First-principles data

Formula; Symmetry; Functional; net magnetic moment μ [μ_B/atom]
AgRhS2; R3m, #160; r2SCAN+rVV10; 0.00